First-principles data

Within HSEsol, cesium copper tribromide (I4/mcm) is found to have a formation energy of -1.04 eV/atom.
Tm₂AuSi₃ (Imm2) was studied in DFT-r2SCAN, where its formation energy equals -0.77 eV/atom.
Ac₂Cu₂O₅ (P4₂/mmc) was studied in DFT-r2SCAN, where its magnetic moment per atom equals 0.00 Bohr magnetons per atom.
Within r2SCAN+U fit to orders, mean field, CsFeO₂ (P6₃mc) (transition: Curie) is found to have a mean-field Curie temperature from energy mapping of 1404 K.